orthorhombic W2VTaS8 (Pmm2), in the TaNbW2S8 lattice / r2SCAN meta-GGA / magnetic moment: 0.2 μ_B/atom
CrOCl, freestanding sheet, both in-plane lattice constants changed by +1.6% / HSE06 hybrid DFT / magnetic moment: 1.0 μ_B/atom
rutile NiF2 / LDA+U / magnetic moment: 0.0 μ_B/atom
Fe2O3 (R-3c), -3% biaxial strain in the (0001) plane / DFT (PBEsol) / magnetic moment: 0.4 μ_B/atom; vs expt.: unstrained Fe2O3 (γ, defect spinel, Fd-3m): saturation moment per atom = 0.472 μB (4.2 K)
trigonal Mn2CdTe3 (P-3m1) / r2SCAN meta-GGA / magnetic moment: 0.0 μ_B/atom
monoclinic Co2Rh3La8C12 (C2/m) / DFT (PBE) / magnetic moment: 0.0 μ_B/atom
ScMnCo (Amm2) / optB88-vdW (remark: doubtful) / magnetic moment: 0.2 μ_B/atom
SnReSe4 (P-3m1) / DFT (PBE) / magnetic moment: 0.2 μ_B/atom
FeCoPd (P3m1) / revTPSS / magnetic moment: 1.6 μ_B/atom
tetragonal Au2NiSrAs (P4/nmm) / DFT (PBE) / magnetic moment: 0.0 μ_B/atom
ZrTiBr3Cl3 (P31m), +1% biaxial strain in the (0001) plane / r2SCAN+rVV10 / magnetic moment: 0.0 μ_B/atom
monoclinic FeNi3 (P2/m) / DFT (PBEsol) / magnetic moment: 1.1 μ_B/atom; vs expt.: FeNi3 (Cu3Au type, Pm-3m): saturation moment per atom = 1.2 μB (0 K, ordered state)